First-principles data

Ir(111), with a quarter layer of O in fcc hollows (2×2), surface Ir atom (bonded to O and 9 Ir, and to W of the adsorbate; 1.1 Å below the adsorbate-free surface's top heavy atom; one of 2 alike) beside reacted W(CO)6 (split into C4O4W (on Ir and O) and 2 × CO (on Ir)), coverage 0.98 per nm² by r²SCAN ΔSCF on r²SCAN+rVV10 geometries (remark: its lab check passed, but had no case like this; other products may be lower) -> Ir 4f7/2 core-level binding energy (CLBE, Fermi-level reference, aligned to one measured peak) 60.72 eV, Ir 4f7/2 CLS relative to the substrate component -0.09 eV, Ir 4f7/2 core-level shift excluding final-state screening, relative to the same line of the substrate -0.12 eV, final-state component of the Ir 4f7/2 CLS (referenced to the substrate line) 0.03 eV